Simulation summary

r²SCAN gives La4O8Pd3 in I4/mmm (-0.8% biaxial strain parallel to (001)) a strain perpendicular to the (001) plane of 0.472 %.

r²SCAN gives TiRh2Ge2 in I4/mmm (+1% biaxial strain in the (001) plane) a strain perpendicular to the (001) plane of -0.843 %.

PBEsol predicts that BaNi2P2 in I4/mmm (+3.6% biaxial strain parallel to (001)) has a strain perpendicular to the (001) plane of -4.009 %.

r²SCAN gives AuCuSn in I4/mmm (+1.5% biaxial strain parallel to (001)) a strain perpendicular to the (001) plane of -1.634 %.

r²SCAN predicts that scheelite-type strontium molybdate(VI) in I41/a (-0.75% biaxial strain parallel to (001)) has a strain perpendicular to the (001) plane of 0.654 %.

HSE06 predicts that chalcopyrite zinc tin diarsenide in I-42d (+0.5% biaxial strain parallel to (001)) has a strain perpendicular to the (001) plane of -0.455 %.

r²SCAN gives zirconium titanate (ZrTiO4) in C2 (+1.5% biaxial strain parallel to (001)) a strain perpendicular to the (001) plane of -1.685 %.

r²SCAN gives CdZnSe2 in P-4m2 (+2% biaxial strain in the (001) plane) a strain perpendicular to the (001) plane of -2.643 %.

r²SCAN predicts that CCo2RuSc in P4/mmm (+1% biaxial strain parallel to (001)) has a strain perpendicular to the (001) plane of -0.408 %.

r²SCAN gives MgS2Zn in P-4m2 (+1% biaxial strain parallel to (001)) a strain perpendicular to the (001) plane of -1.331 %.

r²SCAN gives C4GePb5 in I-4m2 (+1% biaxial strain parallel to (001)) a strain perpendicular to the (001) plane of -0.979 %.

r²SCAN predicts that chalcopyrite CuTe2Tl (-0.5% biaxial strain parallel to (001)) has a strain perpendicular to the (001) plane of 0.615 %.

r²SCAN gives AgCuZnGeTe4 in I-4 (-0.75% biaxial strain in the (001) plane) a strain perpendicular to the (001) plane of 0.914 %.

HSE06 gives reidite (ZrSiO4) in I41/a (+2.4% biaxial strain in the (001) plane) a strain perpendicular to the (001) plane of -2.118 %.

r²SCAN gives Nb2Pt in I4/mcm (+0.8% biaxial strain parallel to (001)) a strain perpendicular to the (001) plane of -0.462 %.

r²SCAN predicts that Ca2LiPSe in P4/mmm (-4.5% biaxial strain parallel to (001)) has a strain perpendicular to the (001) plane of 0.406 %.